First-principles data

CHNH(a) → CNH(a) + H(a) on the Ru(10-11) facet by harmonic transition-state theory on r2SCAN+rVV10//rev-vdW-DF2 (remark: the same calculation in rev-vdW-DF2 missed its lab check on barriers) -> log10 of the forward rate constant in s⁻¹ at 200 °C 7.6, log10 of the forward rate constant in s⁻¹ at 300 °C 8.6, log10 of the forward rate constant in s⁻¹ at 400 °C 9.4, log₁₀(k_−1/s⁻¹), reverse step, per site with θ = 1 for each reacting adsorbate, T = 300 °C 5.3
MoO2Cl2(a) → MoOCl2(a) + O(a) on the Mo(110) facet by harmonic transition-state theory on r2SCAN+rVV10//rev-vdW-DF2 (remark: the same calculation in rev-vdW-DF2 missed its lab check on barriers; the saddle has no imaginary mode on a rigid slab; it probably has a faster way to split; further bonds break past the saddle) -> log10 of the forward rate constant in s⁻¹ at 200 °C 8.9, log10 of the forward rate constant in s⁻¹ at 300 °C 9.6, log10 of the forward rate constant in s⁻¹ at 400 °C 10.1, log₁₀(k_−1/s⁻¹), reverse step, per site with θ = 1 for each reacting adsorbate, T = 300 °C 6.7, log10 of the probability of reaction per surface impingement from the gas at 300 °C 0.0
BCl3(a) → BCl2(a) + Cl(a) on the Rh(211) facet by harmonic transition-state theory on RPBE//rev-vdW-DF2 -> log10 of the forward rate constant in s⁻¹ at 200 °C 12.0, log10 of the forward rate constant in s⁻¹ at 300 °C 12.1, log10 of the forward rate constant in s⁻¹ at 400 °C 12.2, log₁₀(k_−1/s⁻¹), reverse step, per site with θ = 1 for each reacting adsorbate, T = 300 °C 6.0, log10 of the probability of reaction per surface impingement from the gas at 300 °C 0.0
scission of surface-bound CH3C(CH)O into surface-bound CH3CO and CH on Ir(111) by harmonic transition-state theory on optB88-vdW//rev-vdW-DF2 (remark: the same calculation in rev-vdW-DF2 missed its lab check on barriers) -> log10 of the forward rate constant in s⁻¹ at 200 °C 5.8, log10 of the forward rate constant in s⁻¹ at 300 °C 7.0, log10 of the forward rate constant in s⁻¹ at 400 °C 7.8, log₁₀(k_−1/s⁻¹), reverse step, per site with θ = 1 for each reacting adsorbate, T = 300 °C 2.2